Task: estimate the HSE06+BSE result for CH7Ga3O (space group No. 2) (biaxial ε∥ = -2.4%, (010) plane).
Answer: ground-state direct-exciton binding energy 1.136 eV and first bright exciton energy EX 2.574 eV

Task: estimate the r2SCAN meta-GGA result for LaYAl2O6 (space group No. 164).
Answer: a-axis length 3.578 Å, length of lattice vector c 11.37 Å, mass per unit volume 4.979 g cm⁻³ and ⟨dNN⟩ 1.944 Å

Q: What does r2SCAN meta-GGA give for a sheet of ScSb3Se4Te2 (uniaxially strained in-plane by +2%, normal to a shortest lattice vector)?
A: The a-axis length is 4.050 Å, the unit cell dimension b is 7.296 Å, the ⟨dNN⟩ is 2.783 Å, the geometric thickness (center to center of the outermost atoms) is 6.822 Å, the min. Se–1NN distance is 2.678 Å and the longest Se–neighbour distance in the first coordination sphere is 3.276 Å.

Q: What does r2SCAN meta-GGA give for PbCaZnS3 (space group No. 63)?
A: The mass per unit volume is 4.825 g cm⁻³, the ⟨dNN⟩ is 2.529 Å, the a-axis length is 3.939 Å, the unit cell dimension b is 13.26 Å, the length of lattice vector c is 10.77 Å and the average Pb-site bond length (6 nearest neighbors) is 3.046 Å.

Task: estimate the r2SCAN meta-GGA result for ScInCS (space group No. 10) (+1.5% uniaxial deformation along [001], cell otherwise fixed).
Answer: density of electronic states g(E) within roughly 0.2 eV on either side of the Fermi level 0.122 states/eV per atom, total energy per atom referenced to zero strain 2.394 meV per atom and σ (uniaxial, tension positive) 3.201 GPa

Q: What does rev-vdW-DF2 give for Li2PdBr6 (space group No. 148)?
A: The mass per unit volume is 4.501 g cm⁻³, the ⟨dNN⟩ is 2.544 Å, the a-axis length is 6.532 Å, the length of lattice vector c is 17.96 Å and the average Li-site bond length (6 nearest neighbors) is 2.685 Å.

Task: estimate the r2SCAN meta-GGA result for In4Al2NAs5 (space group P3m1) (at 4.5 GPa).
Answer: R at 589 nm 29.30 %, index of refraction n for 589 nm light 3.328, extinction coefficient at 589 nm 0.312, index of refraction n for 193 nm light 1.521 and extinction coefficient at 193 nm 2.551

Q: What does TM give for CrGaSe3 (space group No. 11) (ferromagnetic order)?
A: The max. atomic spin moment ms is 2.986 μB.

Task: estimate the optPBE-vdW result for Ti2CrN (space group No. 194).
Answer: calculated band gap Eg 0.00 eV

Task: estimate the DFT (PBEsol) result for NiSb2O6 (space group No. 65).
Answer: magnetization M 0.23 Bohr magnetons per atom

Q: What does MS-B86bl give for RbOsF6 (space group No. 166)?
A: The magnetization M is 0.38 Bohr magnetons per atom.

Q: What does AM05 give for Mn2CuGe (space group No. 123) (uudd state)?
A: The magnetization M is 0.00 Bohr magnetons per atom.

Q: What does DFT (PBEsol) give for Li4SnS4 (space group No. 121) (remark: without LO-TO splitting)?
A: The highest phonon wavenumber at q = 0 (without LO–TO splitting) is 394 1/cm.

Q: What does HSE06 hybrid DFT give for KS (space group No. 189)?
A: The calculated band gap Eg is 2.62 eV.

Task: estimate the r2SCAN meta-GGA result for Cr2Ru5Rh5 (space group No. 99) (P4mm site ordering, fraction of unlike pairs = 62%).
Answer: mass per unit volume 11.69 g cm⁻³, ⟨dNN⟩ 2.622 Å, a-axis length 3.761 Å and length of lattice vector c 11.28 Å

Q: What does DFT (PBEsol) give for Ca2AlCrF10 (space group No. 2) (P = 6 GPa)?
A: The calculated band gap Eg is 2.08 eV.